{"compound": "SrRu2O6 (strontium ruthenium oxide)", "space_group": "P63/mcm, #193", "system": "(10-12) slab, terminated by 2 O over Ru, from the bulk band edges", "method": "r2SCAN", "electron affinity [eV]": 5.0}
{"compound": "K2MgH4 (potassium magnesium hydride)", "space_group": "I4/mmm, #139", "system": "Li_{Mg} defect, chemical potentials set by the host's decomposition products", "method": "r2SCAN with HSE06 band edges", "remark": "further charges may be stable", "formation energy with Fermi level at valence band top (charge +1) [eV]": -0.14, "formation energy with Fermi level at valence band top (charge -1) [eV]": 3.63}
{"compound": "orthorhombic zinc silicon nitride", "space_group": "Pna21, #33", "system": "N_{Zn} defect, under the most favorable growth conditions for the defect", "method": "r2SCAN with HSE06 band edges", "formation energy with Fermi level in mid gap [eV]": 7.69}
{"compound": "WMoS4", "space_group": "Amm2", "system": "Re on Mo's site, in the growth that favours it most", "method": "r2SCAN+rVV10 with HSE06 band edges", "formation energy with Fermi level in mid gap [eV]": 0.71}
{"compound": "molybdenum trichloride (MoCl3)", "space_group": "C2/m, #12", "method": "HSE06", "calculated layer band gap [eV]": 3.73}
{"compound": "BiScS3", "space_group": "R3c", "system": "S migration by the vacancy mechanism, charge: -2, path: the easiest that leads in all three directions", "method": "r2SCAN on a learned potential's paths", "migration barrier in all three directions [eV]": 0.58}
{"compound": "β-silicon carbide", "system": "Al_{Si}–Va_{C} complex", "method": "HSE06", "binding energy (positive if they attract) (Fermi level at mid-gap) [eV]": 1.61, "binding energy (positive if they attract) (Fermi level at the conduction band's bottom) [eV]": 0.86}
{"compound": "SrPb3Br8 (strontium lead bromide)", "space_group": "R-3m, #166", "method": "r2SCAN+rVV10", "layer electron affinity [eV]": 3.83, "layer thickness between outermost nuclei [Å]": 3.33, "layer strain when freed [%]": -1.3, "layer spacing in the crystal [Å]": 6.09, "shortest contact between layers [Å]": 3.87}
{"compound": "CdSO4·H2O", "space_group": "P21/c, #14", "system": "Li_{Cd} defect", "method": "r2SCAN with HSE06 band edges", "remark": "further charges may be stable", "unpaired electrons (charge 0)": 1, "unpaired electrons (charge -1)": 0.00}
{"compound": "CaSc2TiO6 (calcium scandium titanium oxide)", "space_group": "R3, #146", "system": "Sc_{Ti} defect, under the most favorable growth conditions for the defect", "method": "r2SCAN with HSE06 band edges", "remark": "further charges may be stable", "formation energy with Fermi level in mid gap [eV]": -0.40}
{"compound": "MgSe2O5", "space_group": "Pbcn", "system": "self-trapped electron", "method": "r2SCAN", "trapping energy [eV]": 1.22, "level below conduction band [eV]": 3.02, "distortion energy [eV]": 1.80, "hopping barrier [eV]": 0.62}
{"compound": "HgKS3Sb", "space_group": "C2/c, #15", "system": "(111) slab, terminated by S over Hg, from the bulk band edges", "method": "r2SCAN+rVV10", "electron affinity [eV]": 3.0}
{"compound": "fluorite-type calcium fluoride", "space_group": "Fm-3m, #225", "system": "Br_{i} diffusion, 1+ charge state", "method": "HSE06", "migration barrier (in all three dimensions) [eV]": 1.17}
{"compound": "BaPr2ZnO5 (barium praseodymium zinc oxide)", "space_group": "I4/mcm, #140", "system": "(101) slab, terminated by a half layer of O over Pr", "method": "r2SCAN", "surface energy [J/m2]": 1.2}
{"compound": "ordered Cd0.5Zn0.5S", "space_group": "P-4m2, #115", "system": "Li_{Zn} defect, under the most favorable growth conditions for the defect", "method": "r2SCAN with HSE06 band edges", "remark": "further charges may be stable", "formation energy with Fermi level at valence band top (charge +1) [eV]": 1.27, "formation energy with Fermi level at valence band top (charge 0) [eV]": 1.17, "formation energy with Fermi level at valence band top (charge -1) [eV]": 1.40}
{"compound": "PbTaS2 (lead tantalum sulfide)", "space_group": "P63/mmc, #194", "system": "(10-10) slab, terminated by Ta over Pb2S4", "method": "r2SCAN", "work function [eV]": 4.1}
{"compound": "Bi0.625Y0.375VO4", "space_group": "I41/amd, #141", "system": "randomly mixed alloy", "method": "r2SCAN", "mean nearest neighbour distances (Y–O) [Å]": 2.38, "mean nearest neighbour distances (Bi–O) [Å]": 2.44}
{"compound": "CsPrS2 (cesium praseodymium sulfide)", "space_group": "R-3m, #166", "system": "Cs_{Pr} defect, under the most favorable growth conditions for the defect", "method": "r2SCAN+rVV10 with HSE06 band edges", "remark": "further charges may be stable", "formation energy with Fermi level in mid gap [eV]": 1.73}
{"compound": "As2Cu2Se5", "space_group": "C2/m, #12", "method": "r2SCAN+rVV10", "exfoliation energy [meV/Å²]": 20.6, "exfoliation energy [meV/atom]": 52, "layer states at Fermi level [per eV per atom]": 0.31, "layer work function [eV]": 5.17, "layer thickness between outermost nuclei [Å]": 6.15}
{"compound": "BN", "space_group": "F-43m", "system": "vacancy of B next to interstitial H", "method": "PBE0", "transition level above valence band (+1/0) [eV]": 0.73, "transition level above valence band (0/-1) [eV]": 2.28, "transition level above valence band (-1/-2) [eV]": 2.92}
{"compound": "Ta-Mn compound TaMn2", "space_group": "P63/mmc, #194", "system": "(10-10) slab, terminated by a half layer of Mn over 2 Mn and 2 Ta", "method": "r2SCAN", "moment within spheres of topmost atoms (Mn) [μB]": 3.90}
{"compound": "ordered Ba0.75Sr0.25O", "space_group": "Cmmm, #65", "system": "(201) slab, terminated by Ba3SrO4 over Ba3SrO4", "method": "r2SCAN", "tensile surface stress averaged over directions [N/m]": 1.6}
{"compound": "wurtzite gallium nitride", "space_group": "P63mc, #186", "system": "Ca_{Ga}–Fe_{Ga} complex", "method": "r2SCAN", "transition level above valence band (+1/0) [eV]": 0.02, "transition level above valence band (0/-1) [eV]": 0.72}
{"compound": "As4BeSi2Zn", "space_group": "I-4, #82", "system": "C_{As} defect", "method": "DD-RSH-CAM", "transition level above valence band (0/-1) [eV]": 0.05, "transition level below conduction band (0/-1) [eV]": 1.71}